First-principles data

At the DFT (PBE) level, a neutral scandium-site vacancy (V_Sc) in ScZnInO₄ in R3m, #160 (supercell of 28 atoms) shows a total spin magnetic moment of the cell of 3 μB and a largest on-site spin moment of 0.461 μB. According to PBE+D3(BJ), a neutral silver-site vacancy (V_Ag) (next to 3 Br and 3 Cl) in Ag₂LiCl₂Br in P3m1, #156 (supercell of 24 atoms) (remark: doubtful) has a total spin magnetic moment of the cell of 0.001 μB and a largest on-site spin moment of 0.000 μB. At the WC level, cobalt substituting for aluminum (Co_Al) in LiAlO₂ in P4₁2₁2, #92 (substitution level 1/8) shows a total spin magnetic moment of the cell of 4 μB and a largest on-site spin moment of 2.835 μB. According to DFT (PBE), a neutral nitrogen-site vacancy (V_N) (site 5 of 8) in ScB₇N₈ in Cm, #8 (supercell of 48 atoms) (remark: doubtful) has a total spin magnetic moment of the cell of 0.333 μB and a largest on-site spin moment of 0.130 μB. At the DFT (LDA) level, zirconium substituting for niobium (Zr_Nb) in trigonal LiNbO₃ (substitution level 1/8) shows a total spin magnetic moment of the cell of 0.999 μB and a largest on-site spin moment of 0.074 μB. According to DFT (r2SCAN), a neutral potassium-site vacancy (V_K) (next to 6 Cl) in ordered KI₀.₂₅Cl₀.₇₅ in Pm-3m, #221 (supercell of 32 atoms) (remark: doubtful) has a total spin magnetic moment of the cell of 0.248 μB and a largest on-site spin moment of 0.024 μB. According to PBE+D3(BJ), a neutral lutetium-site vacancy (V_Lu) in RbLuSe₂ in R-3m, #166 (supercell of 28 atoms) (remark: doubtful: the moment doesn't fit the electron count, so bands are partly filled on this k-mesh) has a total spin magnetic moment of the cell of 2.135 μB and a largest on-site spin moment of 0.306 μB. At the PBEsol+D3(BJ) level, F substituting for O in SiGeN2O in P21 (25% F) shows a total spin magnetic moment of the cell of 1 μB and a largest on-site spin moment of 0.217 μB. According to DFT (PBE), In substituting for Pd in PdNi in R-3m (12.5% In) (remark: doubtful) has a total spin magnetic moment of the cell of 6.513 μB. At the PBE+U level, a neutral Se vacancy in Mn2TeSe in R-3m (28-atom cell) (remark: doubtful) shows a total spin magnetic moment of the cell of 0.453 μB and a largest on-site spin moment of 4.457 μB. According to DFT (PBE), germanium substituting for arsenic (Ge_As) (site 2 of 3) in InAlPAs in Pm, #6 (substitution level 1/6) (remark: doubtful) has a total spin magnetic moment of the cell of 0.403 μB and a largest on-site spin moment of 0.034 μB. At the DFT (r2SCAN) level, a neutral titanium-site vacancy (V_Ti) in TiSiN₂O in Cc, #9 (supercell of 40 atoms) (remark: doubtful) shows a total spin magnetic moment of the cell of 4 μB. According to DFT (r2SCAN), a neutral yttrium-site vacancy (V_Y) in fergusonite YNbO₄ in C2/c, #15 (supercell of 24 atoms) has a total spin magnetic moment of the cell of 3 μB and a largest on-site spin moment of 0.577 μB. At the DFT (r2SCAN) level, a neutral aluminum-site vacancy (V_Al) (next to 4 As) in Al₃PAs₂ in I-4m2, #119 (supercell of 30 atoms) shows a total spin magnetic moment of the cell of 3 μB and a largest on-site spin moment of 0.283 μB. At the DFT (PBEsol) level, a neutral arsenic-site vacancy (V_As) (site 3 of 4) in GaAl₄PAs₄ in R3m, #160 (supercell of 40 atoms) (remark: doubtful: the moment doesn't fit the electron count, so bands are partly filled on this k-mesh) shows a total spin magnetic moment of the cell of 0.776 μB and a largest on-site spin moment of 0.049 μB. According to DFT (LDA), a neutral aluminum-site vacancy (V_Al) in elpasolite K₂NaAlF₆ (supercell of 40 atoms) has a total spin magnetic moment of the cell of 3 μB and a largest on-site spin moment of 0.493 μB.